Computed values

- boron nitride (#216), silicon-on-boron substitution adjacent to a hydrogen interstitial, ground-state configuration in each charge state: r2SCAN meta-GGA (remark: not checked against measurements) relaxation volume (charge 0) 9.7 Å³, slope of the formation energy with tensile biaxial strain in the (001) plane (charge 0) -374 meV/%, slope of the formation energy with tensile strain under uniaxial stress along [110] (charge 0, minimum over orientations) -214 meV/%, slope of the formation energy with tensile strain under uniaxial stress along [110] (charge 0, maximum over orientations) -162 meV/%
- InGaZnO$_{4}$ (amorphous, low density, 5.53 g/cm³), In atom (neighbours O at 2.09, 2.15, 2.18, 2.20, 2.25 and 2.26 Å; nearest metal Ga at 2.79 Å; 4.91 Å from the defect) at an O vacancy holding one H (charge 0; as H on metal; the missing O was bonded to 2 In and 1 Zn; nearest metals In at 1.9 Å, In at 2.3 Å, Zn at 2.4 Å, In at 3.2 Å and Zn at 3.3 Å): HSE06 on r2SCAN geometries (remark: a learned potential made the glass; this form is never the stable one in HSE06) net s spin on the atom (in its PAW sphere) 0.003 electrons, net p spin on the atom (in its PAW sphere) 0.000 electrons, net d spin on the atom (in its PAW sphere) 0.001 electrons
- dipalladium silicide (#189), freestanding 0.32 nm (11$\bar{2}$0) film, asymmetrically terminated film of 5 atomic planes, Pd outermost on the top side, with the next Pd plane 0.44 Å below the cut: r2SCAN meta-GGA relaxed interlayer spacing (layers 1 and 2 from the top) 0.555 Å, relaxed interlayer spacing (layers 2 and 3 from the top) 0.656 Å, relaxed interlayer spacing (layers 3 and 4 from the top) 0.057 Å
- amorphous oxide with a metal composition of In:Ga:Zn = 2:3:1, O atom (bonded to 1 In and 2 Ga; 3.28 Å from the defect) at interstitial H (charge +1; as a hydroxyl; nearest metals Ga at 2.4 Å, Ga at 2.5 Å, Ga at 2.8 Å, Ga at 2.8 Å and In at 3.2 Å): r2SCAN meta-GGA (remark: not checked against measurements; a learned potential made the glass; without the cell's charged background, about 0.2 eV higher per unit of positive charge; with the core hole its sign may differ) initial-state O 1s binding-energy shift (relative to its element's mean in the defect-free film) -0.40 eV, initial-state O 1s binding-energy shift (relative to the same atom without the defect) 0.08 eV
- Si0.5Ge0.5(100), with OH on each dimer's Si and H on its Ge, on alternate sides of the row, reaction Ge-H* + BuSH → Ge-SBu* + H2 (BuSH = butanethiol), 1.22 nm² cell: r2SCAN+rVV10 (remark: not checked against measurements; one random arrangement of the alloy) reaction energy (from the separated reactants to the adsorbed products) -0.86 eV, reaction energy (from the separated reactants to the separated products) -0.81 eV, desorption energy of the gaseous product 0.05 eV
- gas-phase ion-pair dissociation e⁻ + MoH$_{2}$Cl$_{3}$ → MoH$_{2}$Cl$_{2}$⁺ (rearranged) + Cl⁻ + e⁻: PBE0-D3(BJ)//ωB97X-D3(BJ) (remark: not checked against measurements; a ground state's spin is unsure) thermochemical threshold energy at 0 K 8.45 eV
- bare TiN(100) slab, reaction [C6H6N]* + Ru(dmbd)(CO)3 → [C6H6N]Ru(dmbd)(CO)2* + CO (Ru(dmbd)(CO)3 = tricarbonyl(2,3-dimethylbutadiene)ruthenium) at a full inhibitor layer of aniline (bound by aniline → C6H6N* + ½ H2; 4.5 per nm²), supercell area 1.78 nm², p$_{gas}$ = 10 Pa: transition-state theory on r2SCAN+rVV10 (remark: not checked against measurements; from a constrained structure, not a true saddle; its electronic state is in doubt; with estimated vibrations) log10 of the prefactor of the reaction from the adsorbed state in s⁻¹ (250 °C) 11.1, log10 of the rate constant of the reaction from the adsorbed state in s⁻¹ (250 °C) -34.3
- reaction Rh(acac)3* → Rh(CH3C(O)CHC(CH2)O)(acac)2* + H* on Rh(111) precovered with 7.6 H per nm², 1.57 nm² cell, acac: acetylacetonate: RPBE//rev-vdW-DF2 (remark: any barrier to entering the layer is left out) energy of the transition state relative to the gas-phase reactant 2.64 eV
- gaseous GaHMeCl, name: chlorohydrido(methyl)gallium: ωB97M-V//ωB97X-D3(BJ) root-mean-square radius of the extra electron's orbital in the relaxed anion 2.1 Å
- Mo(110) (clean surface), reaction Mo(C6H6)2 → C12H11Mo* + H* (by C-H scission) at a full inhibitor layer of aniline (bound by aniline → C6H6N* + ½ H2; 2.6 per nm²), lateral cell area: 1.54 nm²: r2SCAN+rVV10 (remark: not checked against measurements; a structure isn't fully relaxed; an unconfirmed saddle; the inhibitors move aside, over an unknown barrier) transition-state energy (relative to the separated reactants) 1.47 eV, shift of the transition-state energy by the inhibitor (inhibited less uninhibited surface, each at its best site) 4.82 eV
- gaseous RuF3: PBE0-D3(BJ) dipole moment 2.51 D, HOMO energy -8.29 eV, computed HOMO-LUMO gap 3.76 eV, zero-point energy 15.0 kJ/mol, standard entropy at 298 K 321 J/(mol K)
- the gas-phase dissociative ionization e⁻ + AlCl(NEt2) → AlCl⁺ + NEt2 + 2 e⁻: PBE0-D3(BJ)//ωB97X-D3(BJ) (remark: not checked against measurements) thermochemical threshold energy at 0 K 11.02 eV
- the gas-phase dissociative electron attachment e⁻ + PtCl2(CO) → PtCl(CO) + Cl⁻: PBE0-D3(BJ)//ωB97X-D3(BJ) (remark: not checked against measurements) thermochemical threshold energy at 0 K -0.97 eV
- gas-phase dissociative electron attachment e⁻ + TiCl3(OPh) → TiCl3 + OPh⁻: PBE0-D3(BJ)//ωB97X-D3(BJ) (remark: not checked against measurements) thermochemical threshold energy at 0 K 1.01 eV
- gas-phase reaction SiH3Br → SiH3 + Br: a collision-limit estimate on PBE0-D3(BJ) with Lindemann falloff (remark: not checked against measurements) log10 of an upper bound on the rate constant in s⁻¹ (300 °C, in 100 Pa of N2) -20.2
- gas-phase dissociative ionization e⁻ + As(vinyl)2 → As(vinyl) + C2H3⁺ + 2 e⁻: CCSD(T)//ωB97X-D3(BJ) (remark: not checked against measurements) thermochemical threshold energy at 0 K 11.65 eV
- the gas-phase ion-pair formation e⁻ + RuCpH(CO) → RuCp(CO)⁺ + H⁻ + e⁻: ωB97M-V//ωB97X-D3(BJ) (remark: not checked against measurements) thermochemical threshold energy at 0 K 8.61 eV
- Heusler Ni2ZrIn (Fm-3m), r2SCAN structure: r2SCAN + spin-orbit coupling + Boltzmann transport with a constant mean free path (remark: the same calculation in r2SCAN missed its lab check; the mean Hall coefficient's sign depends on the scattering that is assumed) ordinary weak-field Hall coefficient at 295 K (negative if electron-like) -0.003 ×10⁻¹⁰ m³/C
- C substituting for one Al atom at a depth of 4.2 Å in Al/Ni-terminated NiAl(110), relaxed C position: off-site: RPBE on rescaled rev-vdW-DF2 geometries (remark: the same calculation in rev-vdW-DF2 missed its lab check on pure metals; metastable, as a structure with a displaced host atom lies lower) substitution energy (C taken from gaseous CH4 minus 2 H2, Al returned to solid Al) 5.54 eV
- near-interface C dangling bond backed by three Si, SiO$_{2}$ on the polar faces of 4H-SiC, model 3, 0.8 Å into the 4H-SiC from interface 2, the C face, (000-1), of 4H-SiC against SiO2, total charge 0, reaction: C• + H2 → C-H + H: r2SCAN meta-GGA (remark: one path at one site in one model; the same calculation in HSE06 missed its lab check) energy of the initial state relative to the neutral dangling bond alone and H2 in the gas 0.20 eV, energy of the transition state relative to the neutral dangling bond alone and H2 in the gas 0.82 eV, energy of the final state relative to the neutral dangling bond alone and H2 in the gas 0.34 eV, reaction energy from separated reactants to separated products 0.35 eV
- SiClI$_{3}$ on the Si-terminated (111) surface of NiSi$_{2}$: detailed balance with unit sticking on rev-vdW-DF2 (remark: this method missed its lab check on binding energies) log10 of the desorption rate constant in s⁻¹ (200 °C) 10.6, log10 of the desorption rate constant in s⁻¹ (300 °C) 11.7, log10 of the desorption rate constant in s⁻¹ (400 °C) 12.4
- a-InGaZnO (In:Ga:Zn = 2:1:3) with one O atom replaced by N, on the oxygen site formerly bound to gallium at 1.86 Å, zinc at 1.99 and 2.07 Å and indium at 2.24 Å: DD-PBE0 (remark: a learned potential made the glass; not checked against measurements, and a related check on crystals missed; a single hole may be bound too weakly; one site in one model) transition level below conduction band (+1/0) 1.27 eV, transition level below conduction band (0/-1) 1.86 eV, transition level above valence band (+1/0) 1.76 eV, transition level above valence band (0/-1) 1.17 eV
- Ti on Hf's site in a stack of amorphous HfO2 and amorphous SiO2 between TiN(001) electrodes with 1.7 more O per nm², distance 2.1 Å to the electrode's outermost atomic plane, interface 1 with amorphous HfO$_{2}$, bonds to 1 N + 6 O, 8.6×10¹³ cm⁻²: HSE06 hybrid DFT (remark: one site in one model; includes a wider rearrangement of the stack; only its sign was checked against measurements) shift of the electron barrier (positive if the effective work function rises) -0.05 eV
- amorphous Si$_{3}$N$_{4}$ with 4.3 NH$_{2}$ and 4.3 NH per 100 Å² of surface, reaction [CHO2]* + Hf(NMe2)4 → NMe2* + [CHO2]Hf(NMe2)3 (Hf(NMe2)4 = tetrakis(dimethylamido)hafnium) at a full inhibitor layer of HCOOH (bound by HCOOH + NH2* → CHO2* + NH3; 4.3 per nm²), supercell area 1.16 nm², p$_{gas}$ = 10 Pa: transition-state theory on optB88-vdW//r2SCAN+rVV10 (remark: not checked against measurements; an unconfirmed saddle; its edge-sharing tetrahedra may be unusually reactive; one patch of a glass that a learned potential made; other bonds change too; the slab has a lower form; with estimated vibrations) log10 of the rate constant of the reaction from the adsorbed state in s⁻¹ (250 °C) 3.5